Pb<sub>2</sub>FeTaO<sub>6</sub> in P4/mmm, biaxially strained by -2.4% in the (110) plane | LDA+U (remark: not the ground state) | calculated band gap: 0.31 eV